Calculated properties

HSE06 run on monoclinic AgTeO4 [C2/c, #15] finished: calculated bandgap = 1.74 eV
r2SCAN+U+rVV10 run on cubic Fr2MnBr6 [Fm-3m, #225] finished: calculated bandgap = 0.58 eV
HSE06 run on CaAl2Ge2 [P63/mmc] finished: calculated bandgap = 0.00 eV
HSE06 run on RhPt2Ag [P4/mmm] finished: calculated bandgap = 0.00 eV
HSE06 run on orthorhombic RbFeZrS3 [Cmcm, #63] finished: calculated bandgap = 0.00 eV
r2SCAN run on tetragonal In4Sn5Bi [P4/mmm, #123] finished: calculated bandgap = 0.00 eV
HSE06 run on monoclinic LiUCl6 [C2, #5] finished: calculated bandgap = 3.52 eV
HSE06 run on orthorhombic C8H20BNaO4 [P21212, #18] finished: calculated bandgap = 6.39 eV
HSE06 run on monoclinic CaAu2BiSb [P21/m, #11] finished: calculated bandgap = 0.00 eV
HSE06 run on PSe [P21/c] finished: calculated bandgap = 2.91 eV
r2SCAN+rVV10 run on triclinic CoOs(NH3)6(SCN)6 [P-1, #2] finished: calculated bandgap = 0.55 eV
HSE06 run on triclinic Na4CuMo3O12 [P-1, #2] finished: calculated bandgap = 3.98 eV